We ran r2SCAN+rVV10 on the band of the antisymmetric deformation of CH3 bonded to Hf (mixed with the bend of CH bonded to two C and Hf; 2 modes per cell) at the reacting site after the step O-H* + Hf(MeCp)2Me(OMe) → O-Hf(MeCp)Me(OMe)* + MeCpH on hydroxylated α-cristobalite SiO<sub>2</sub>(101) (single silanols, 4.9 OH/nm²) (cell area 1.6 nm²) (remark: the product may have lower forms) and found that its share of the named motion in the band is 64 %.
We ran DD-PBE0 on HSE06 geometries on the N<sub>i</sub>–N<sub>i</sub> center in wurtzite AlN (charge +1, spin 1/2, about C1 symmetry, nucleus: N with 1 N at 1.40 Å and 3 Al at 1.88 to 1.93 Å, 1.4 Å from the atom with the most spin) and found that its isotropic ¹⁴N hyperfine coupling a is -0.01 MHz, its axial ¹⁴N hyperfine coupling b (A∥ = a + 2b) is 3.55 MHz, its quadrupole coupling eQVzz/h of ¹⁴N is 5.10 MHz and its net spin on the atom (in its Voronoi cell) is 0.054 electrons.
We ran DD-PBE0 on HSE06 geometries on the point defect Ta<sub>Si</sub> in 4H-SiC (space group P6<sub>3</sub>mc) (4H polytype, charge -1, spin 1, on the quasi-cubic site of Si, about C3v symmetry, nucleus: C with 3 Si at 1.86 Å and 1 Ta at 2.21 Å, 2.21 Å from the atom with the most spin) and found that its isotropic ¹³C hyperfine coupling a is -11.8 MHz, its axial ¹³C hyperfine coupling b (A∥ = a + 2b) is -0.13 MHz and its net spin on the atom (in its Voronoi cell) is 0.046 electrons.
When gaseous SiH(OEt)3 (name: triethoxysilane) is calculated with binary-encounter-Bethe (BEB) theory on G0W0 levels//ωB97X-D3(BJ) (remark: not checked against measurements), the electron-impact ionization rate coefficient (Maxwellian electrons, kT = 2 eV) is 3.5e-16 m³/s, the electron-impact ionization rate coefficient (Maxwellian electrons, kT = 3 eV) is 3.5e-15 m³/s, the electron-impact ionization rate coefficient (Maxwellian electrons, kT = 5 eV) is 2.7e-14 m³/s and the electron-impact ionization rate coefficient (Maxwellian electrons, kT = 10 eV) is 1.6e-13 m³/s.
We ran HSE06 (partly with r2SCAN force constants) + T-matrix and Boltzmann transport on Se on O's site in α-Al2O3 (space group R-3c) (charge +4, Se relaxed off the site, like an interstitial beside a vacancy, no free-carrier scattering, 1e20 defects/cm³) (remark: the same calculation in r2SCAN missed its lab check on dopants that give free carriers; the defect's scattering is probably a little low) and found that its mean phonon-defect scattering rate from the force-constant change alone (2 THz) is 3.2 ns⁻¹, its mean phonon-defect scattering rate from the force-constant change alone (3 THz) is 18 ns⁻¹, its mean phonon-defect scattering rate from the force-constant change alone (4 THz) is 75 ns⁻¹, its mean phonon-defect scattering rate from the force-constant change alone (6 THz) is 390 ns⁻¹, its mean phonon-defect scattering rate from the force-constant change alone (8 THz) is 370 ns⁻¹ and its mean phonon-defect scattering rate from the force-constant change alone (12 THz) is 310 ns⁻¹.
We ran PBE0-D3(BJ)/SMD//B3LYP-D4 on the aqueous cleavage of the Si-N bond of Si(NH2)F2-N(SiH3)2 (a cluster model of silicon nitride) by water (helped by NH3) (3 further explicit waters, etchant at 1 mol/L, associative path) (remark: this method missed its lab check; ωB97M-V's Si-N barriers are far below those from measured etch rates) and found that its Gibbs energy barrier at 25 °C (largest rise from the reactants or any minimum reached first) is 34.3 kJ/mol and its log10 of the Eyring rate per bond in s⁻¹ (25 °C, 1 mol/L of etchant) is 6.8.
When the reaction Al(Me-amd)Cl* → AlCl* + Me-amd* on Al-terminated NiAl(100) (Me-amd: N,N'-dimethylacetamidinate) is calculated with optB88-vdW//rev-vdW-DF2 (remark: this method puts whole depositions too far uphill), the reaction energy (each species adsorbed separately) is -0.07 eV.
We ran HSE06 ΔSCF on r2SCAN+rVV10 geometries on an N atom (bonded to 3 Si, and to Zr of the surface) of intact adsorbed trisilylamine on bare monoclinic ZrO2(-111) (coverage 0.75 per nm²) (remark: its lab check passed, but had no case like this; at best metastable, as a reacted form is lower) and found that its core-level N 1s binding energy (from the vacuum level of the adsorbate-free surface, calibrated to one measured line) is 402.46 eV.
We ran HSE06 on r2SCAN geometries on an O atom (bonded to 2 In, 1 Ga and 1 Zn; 3.56 Å from the defect) at an O vacancy (charge 0; the missing O was bonded to 3 Ga; nearest metals Ga at 1.5 Å, Ga at 1.7 Å, Ga at 2.5 Å, Ga at 3.3 Å and Ga at 3.5 Å) in In-Ga-Zn oxide (amorphous, 1:4:1 metal atomic ratio) (remark: such values missed their lab check; a learned potential made the glass; the sign means little, as η is near 1) and found that its quadrupole coupling C_Q of ¹⁷O is -2.59 MHz.
When the reaction of Ru(CH3CH(CH2)CH3)F4* with H* to form RuF4* and CH3CH(CH3)CH3* on Al/Ru-terminated RuAl(110) is calculated with r2SCAN+rVV10//rev-vdW-DF2 (remark: the same calculation in rev-vdW-DF2 missed its lab check; a much lower path may exist; the slab's lower magnetic state isn't used), the activation barrier from the separately adsorbed reactants is 1.52 eV.
We ran ωB97M-V/SMD//B3LYP-D4 on the oxidation of the Si–Ge bond in the SiGe cluster model Si(GeH<sub>3</sub>)(OH)<sub>2</sub>-GeH<sub>3</sub> by H<sub>2</sub>O<sub>2</sub> in aqueous solution (1 extra explicit H2O, etchant concentration 1 mol/L, multi-step oxidative route) (remark: this method missed its lab check) and found that its electronic energy of the reactant complex relative to the separated reactants is -32.9 kJ/mol, its electronic energy of the first transition state relative to the separated reactants (Si-O forms and 2 H transfers) is 50.0 kJ/mol, its electronic energy of the intermediate relative to the separated reactants (adduct) is 18.1 kJ/mol, its electronic energy of the second transition state relative to the separated reactants (Ge-O forms, Si-Ge breaks, O-O breaks and H transfer) is 35.9 kJ/mol and its electronic energy of the product complex relative to the separated reactants is -513.0 kJ/mol.
We ran r2SCAN + one-dimensional multiphonon theory with HSE06 coupling on the Si<sub>Hf</sub>–W<sub>Hf</sub> center in monoclinic HfO<sub>2</sub> (net spin moment: 1 μB for charge +1, 2 μB for charge 0, metastable defect configuration for charge 0) (remark: other routes probably dominate; near or past the s-wave limit, so it only shows fast capture; such values missed their lab check badly, and real capture can be far faster) and found that its direct multiphonon capture cross-section at 300 K (electron capture at charge +1) is 3.9e-14 cm².